DFT results

We ran optB88-vdW//rev-vdW-DF2 on the reaction Hf(N(CH3)2)3N* → Hf(N(CH3)2)2N* + N(CH3)2* on Hf/N-terminated HfN(100) (remark: the same calculation in rev-vdW-DF2 missed its lab check; the program warned about an electronic state) and found that its activation barrier from the adsorbed reactant is 1.12 eV.

When the reaction cyclo[C(CH)CCCHCH]* → CHCCHCHCC* on Si-terminated IrSi(011) (axes b < a < c) is calculated with RPBE//rev-vdW-DF2 (remark: the barrier may be too low, as DFT didn't follow the whole path), the activation barrier from the adsorbed reactant is 1.78 eV.